Simulation summary

Compound	Case	Method	Remark	Ground-state charge state in the p-type limit (E$_F$ at the Si VBM) [e]	Defect charge state with the Fermi level at the Si conduction band edge [e]
interstitial H near the SiO$_2$/Si(111) interface	0.8 Å into Si from interface 1, 2 Si bonds at q = +1, 1 Si bonds at q = -1	r2SCAN	one site in one model; shallow levels aren't counted; its depth differs with its charge	1	-1